Calculated properties

MACE-MPA-0 (machine-learned potential) predicts that the (0001) surface of ilmenite-type ZnTiO3 (space group R-3) (9.2 Å film) has an E$_{surf}$ of 0.6 J/m².

EAM (force field) predicts that the (110) facet of Fe (space group Fm-3m) (6.0 Å thick layer) has an E$_{surf}$ of 2.4 J/m². As measured, Fe (δ, Im-3m) has a mean surface energy of 1.91 J/m² (at melting point, in argon, zero creep).

PBE predicts that the (10-11) facet of Hf$_{2}$P$_{2}$S (space group P-3m1) (12.4 Å thick layer) has an E$_{surf}$ of -0.3 J/m².

PBEsol predicts that the (100) facet of MoTi (space group Cmmm) (4.7 Å thick layer) has an E$_{surf}$ of 2.7 J/m².

PET-OMat-S+D3(BJ) (machine-learned potential) predicts that the (11-20) facet of LaGdO$_{3}$ (space group P3m1) (3.8 Å thick layer) has an E$_{surf}$ of 1.2 J/m².

PBE predicts that the (0001) facet of corundum-type In$_{2}$O$_{3}$ (space group R-3c) (7.2 Å thick layer) (remark: doubtful: it includes the strain energy of another functional's geometry) has an E$_{surf}$ of 1.1 J/m².

r2SCAN+rVV10 predicts that the (0001) facet of corundum-type In$_{2}$S$_{3}$ (11.9 Å thick layer) (remark: doubtful: it includes the strain energy of another functional's geometry) has an E$_{surf}$ of 0.3 J/m².

WC predicts that the (11-20) facet of GaIn$_{2}$As$_{2}$Sb (space group P3m1) (6.5 Å thick layer) (remark: doubtful: it includes the strain energy of another functional's geometry) has an E$_{surf}$ of 0.5 J/m².